{"compound": "W2HgSe2S2", "space_group": "P63/mmc", "method": "r2SCAN", "net moment [μB/atom]": 0.0}